Mg2CdHgTe4 [Cm] (+2% biaxial strain in the (010) plane) was studied in revPBE+D3(BJ), where its electron effective mass equals 0.12 mₑ.
TiAl [P-6m2] (-1% biaxial strain in the (0001) plane) was studied in DFT (PBEsol) (remark: without LO-TO splitting), where its highest optical phonon frequency at Γ equals 343 cm-1.
paraelectric LiNbO3 [R-3c, #167] (at 2.5 GPa) was studied in DFT (PBEsol) (remark: doubtful), where its direction-averaged hole mass m_h (harmonic mean) equals 1.732 mₑ.
Cd3Se2Te [P-3m1] was studied in DFT (PBE), where its volume equals 25.1 Å³/atom.